Calculations on Mn replacing Mg in ordered Mg0.5Zn0.5Se in #115 (an ordered alloy) with r²SCAN+rVV10 yield a r_min(Mn–Se), charge state q = +1 of 2.48 Å, an off-center displacement of Mn (charge state +1) of 0.02 Å, a r_min(Mn–Se), charge state q = 0 of 2.54 Å and an off-center displacement of Mn (charge state 0) of 0.01 Å.